First-principles data

[mBEEF] BaAgSi3 (space group I4mm): DOS near EF (about ±0.2 eV) = 0.209 states/eV per atom
[r2SCAN+SOC] Zr2Cu3 (space group P4/nmm): DOS near EF (about ±0.2 eV) = 0.555 states/eV per atom
[OFR2] NiAs-type AlP: DOS near EF (about ±0.2 eV) = 0.153 states/eV per atom, average band velocity magnitude at EF = 6.043 10⁵ m/s
[DFT (LDA)] SrAuCuSi2 (strontium gold copper silicide) (space group I-4m2): DOS near EF (about ±0.2 eV) = 0.315 states/eV per atom
[DFT-r2SCAN] CrTiCoSi (chromium titanium cobalt silicide) (space group F-43m) (remark: doubtful: the run may have ended in a false, metastable or unconverged electronic or spin state): DOS near EF (about ±0.2 eV) = 0.405 states/eV per atom, average band velocity magnitude at EF = 2.103 10⁵ m/s, DOS spin polarization near EF = -3.97 %, G_VRH = 53.04 GPa, VRH Young's modulus = 143.6 GPa, c11 = 191.1 GPa
[r2SCAN+D4] Bi2O2Te (space group I4/mmm), under biaxial strain of +1.6% in the (110) plane: DOS near EF (about ±0.2 eV) = 0.041 states/eV per atom
[r2SCAN+rVV10] Au2In2Sb (gold indium antimonide) (space group P-3m1) (remark: doubtful): DOS near EF (about ±0.2 eV) = 0.353 states/eV per atom
[DFT (LDA)] intermetallic TaNi2Ga (space group P4/mmm), cell parameters taken from VNi2Ga: DOS near EF (about ±0.2 eV) = 0.601 states/eV per atom, average band velocity magnitude at EF = 4.860 10⁵ m/s